Computed values

## monoclinic MoO6Pb2Zr (space group No. 5)
r2SCAN+U results
E_f: -2.26 eV/atom